Simulation summary

gas-phase dissociative electron attachment e⁻ + n-C3F7OCF=CF2 → n-C3F7 + CF2CFO⁻, parent molecule: perfluoro(propyl vinyl ether) by r2SCAN-D4//ωB97X-D3(BJ) (remark: not checked against measurements) → thermodynamic energy threshold E_thr at 0 K -0.15 eV
dissociative ionization of gaseous NCl2Br into NClBr + Cl⁺ + 2 e⁻ by electron impact by ωB97M-V//ωB97X-D3(BJ) (remark: not checked against measurements) → thermodynamic energy threshold E_thr at 0 K 14.54 eV
gas-phase dissociative ionization e⁻ + W(vinyl)Cl5 → WCl5⁺ + C2H3 + 2 e⁻ by PBE0-D3(BJ)//ωB97X-D3(BJ) (remark: not checked against measurements) → thermodynamic energy threshold E_thr at 0 K 9.96 eV
OH⁻ formation from gaseous Ge(OH)3 by electron-induced ion-pair dissociation, leaving Ge(OH)2⁺ by CCSD(T)//ωB97X-D3(BJ) (remark: not checked against measurements) → thermodynamic energy threshold E_thr at 0 K 10.08 eV
electron-impact cracking of MnOBr gas to MnO⁺ + Br + 2e⁻ by ωB97M-V//ωB97X-D3(BJ) (remark: not checked against measurements; spin-contaminated) → thermodynamic energy threshold E_thr at 0 K 11.69 eV
dissociative electron attachment to gas-phase SiHClI yielding SiClI⁻ + H by ωB97M-V//ωB97X-D3(BJ) (remark: not checked against measurements) → thermodynamic energy threshold E_thr at 0 K 0.50 eV
gas-phase dissociative electron attachment e⁻ + NHSiMe3 → SiMe3 + NH⁻, parent molecule: trimethylsilylaminyl radical by ωB97M-V//ωB97X-D3(BJ) (remark: not checked against measurements) → thermodynamic energy threshold E_thr at 0 K 3.70 eV
gas-phase negative ion formation via e⁻ + InHI → InH + I⁻ by CCSD(T)//ωB97X-D3(BJ) (remark: not checked against measurements) → thermodynamic energy threshold E_thr at 0 K -1.44 eV
the gas-phase dissociative ionization e⁻ + ZnEt2(OH2) → ZnEt(OH2)⁺ + C2H5 + 2 e⁻ by ωB97M-V//ωB97X-D3(BJ) (remark: not checked against measurements) → thermodynamic energy threshold E_thr at 0 K 8.35 eV
gas-phase dissociative ionization e⁻ + ZrF4(py) → ZrF4 + pyridine⁺ + 2 e⁻, py: pyridine by ωB97M-V//ωB97X-D3(BJ) (remark: not checked against measurements) → thermodynamic energy threshold E_thr at 0 K 10.18 eV
electron-impact cracking of RuH2(CO)3 gas to RuH(CO)3⁺ + H + 2e⁻ by PBE0-D3(BJ)//ωB97X-D3(BJ) (remark: not checked against measurements) → thermodynamic energy threshold E_thr at 0 K 10.15 eV
dissociative ionization of gaseous BH(PH3) into B(PH3) + H⁺ + 2 e⁻ by electron impact by r2SCAN-D4//ωB97X-D3(BJ) (remark: not checked against measurements; a ground state's spin is unsure) → thermodynamic energy threshold E_thr at 0 K 17.75 eV